Calculated properties

rock-salt TiN
functional: LDA
C44: 179.7 GPa
Poisson's ratio (Hill): 0.231
longitudinal wave velocity of the polycrystalline aggregate: 10.38 km s⁻¹
polycrystalline transverse sound velocity: 6.144 km s⁻¹
Debye temperature (elastic): 971.4 K
experimental value: C44 163 GPa (cubic), Poisson's ratio 0.222 (ceramic, hot isostatically pressed at 180 MPa, about 99.3% dense, vibrating discs), longitudinal speed of sound 9.4 km/s (Brillouin scattering), transverse speed of sound 5.72 km/s (Brillouin scattering), Debye temperature 636 K (B1, calorimetric, computed per mole of metal atoms, not per mole of all atoms, low-temperature specific heat)

Cs2CuAsBr6 [Fm-3m]
functional: SevenNet-0 (machine-learned potential)
wavenumber of the lowest-lying optical phonon at the Brillouin zone centre (negative if imaginary): -92.77 cm⁻¹

RuCoPt2Si8 [P2/m, #10], pressure: 2.5 GPa
functional: revTPSS
DOS near EF (about ±0.4 eV): 0.282 states/eV per atom

TaP [I41md, #109]
functional: PBEsol
wavenumber of the lowest-lying optical phonon at the Brillouin zone centre (negative if imaginary): 143.8 cm⁻¹

PbZnSeTe [R3m]
functional: LDA
remark: without LO-TO splitting
highest-frequency Γ mode without LO–TO splitting: 199 cm⁻¹

MgZnPI [P3m1, #156], +1.6% biaxial strain parallel to (0001)
functional: PBEsol
E_strained − E_unstrained: 3.975 meV/atom
half-trace of the in-plane stress tensor (compression negative): 1.458 GPa

Si3CSn2 [P3m1, #156], pressure: 4 GPa
functional: PBE
average volume per atom: 20.7 Å^3/atom

TiSn3S8, two-dimensional structure
functional: PBEsol
conduction band minimum below the vacuum level: 5.98 eV